Task: estimate the mBEEF result for cubic In<sub>2</sub>Pd<sub>6</sub>B (space group #225).
Answer: ΔH<sub>f</sub> -0.55 eV/atom

Q: What does GAM give for tetragonal SnZn<sub>4</sub>Se<sub>5</sub> (space group #139) (remark: doubtful: it includes the strain energy of another functional's geometry)?
A: The ΔH<sub>f</sub> is -0.09 eV/atom.

Q: What does GGA-PBEsol give for CaAg6Ge2 (space group P4/mmm)?
A: The ΔH<sub>f</sub> is -0.18 eV/atom.

Q: What does RPA@r2SCAN give for cubic Sr<sub>2</sub>ZrNbO<sub>6</sub> (space group #225)?
A: The ΔH<sub>f</sub> is -3.24 eV/atom.

Q: What does PET-OMat-S (machine-learned potential) give for tetragonal Pt<sub>2</sub>Si<sub>3</sub> (space group #116)?
A: The ΔH<sub>f</sub> is -0.22 eV/atom.

Task: estimate the MS-B86bl result for orthorhombic PtSn<sub>4</sub> (space group #68).
Answer: ΔH<sub>f</sub> -0.33 eV/atom

Q: What does PET-OMat-S (machine-learned potential) give for PtCo3B2 (space group Fmm2)?
A: The ΔH<sub>f</sub> is -0.15 eV/atom.

Q: What does GGA-PBEsol give for Ge3SiC2 (space group Imm2)?
A: The ΔH<sub>f</sub> is 0.90 eV/atom.